Simulation summary

[transition-state theory on rev-vdW-DF2//r2SCAN+rVV10] SiOCH, modeled as methylated amorphous SiO₂ with 2.8 Si-CH₃ and 1.4 OH per nm², reaction [C4H6O2]H* + RuO4 → [C4H6O2]ORuO2(OH)* at a full inhibitor layer of butanoic acid (bound by nPrCOOH + OH* → C4H7O2* + H2O; 0.7 per nm²), 1.45 nm² cell, gas at 10 Pa (remark: not checked against measurements; one patch of a glass that a learned potential made; the slab may have a lower form; with estimated vibrations): Arrhenius activation energy of the reaction from the adsorbed state (250 °C) = 0.81 eV, log10 of the rate constant of the reaction from the adsorbed state in s⁻¹ (250 °C) = 4.4, log10 of the reverse rate constant in s⁻¹ (250 °C) = 1.6, log10 of the forward rate per site in s⁻¹, ignoring the reverse reaction (250 °C) = -5.3